With PBEsol, we obtain for ZrZnGa in P4/nmm a square-wire resistivity ρ (w = 8 nm, T = 300 K) of 34.3 micro-ohm cm.